Simulation summary

Task: estimate the PBEsol result for antiperovskite Na₃OBr.
Answer: volume per atom 18.8 Å³ per atom

Q: What does r2SCAN give for ScInGaAlN₄ in Pm?
A: The volume per atom is 12.8 Å³ per atom.

Q: What does PBE give for ZrIn₂N₃ in Immm?
A: The volume per atom is 13.5 Å³ per atom.

Task: estimate the PBE result for Zn₄ZrSnSiGeN₈ in P1.
Answer: volume per atom 12.5 Å³ per atom